* pristine Ir(111), surface Ir atom (bonded to 9 Ir, and to Ta of the adsorbate; 0.1 Å above the adsorbate-free surface's top heavy atom) beside the adsorbed product of the step TaCl5 → TaCl4* + Cl*, coverage 0.98 per nm²: RPBE ΔSCF on r2SCAN+rVV10 geometries (remark: its lab check passed, but had no case like this; the product may have lower forms) Ir 4f7/2 binding energy (referenced to the Fermi level, calibrated to one measured line) 60.66 eV, XPS chemical shift of Ir 4f7/2 from the substrate component -0.15 eV